crystal; system; functional; remark; final-state energy on the reaction path, measured from the unreacted neutral dangling bond and isolated H2S [eV]
near-interface Si dangling bond backed by three Si, HfSiO4 on Si(001); 0.6 Å into the Si from interface 1, the upper (001) face of Si against HfSiO4, total charge 0, reaction: Si• + H2S → Si-SH + H; HSE06; "one path at one site in one model; the released atom ends up bonded, not free; an end point may not be fully relaxed; not checked against measurements"; 0.93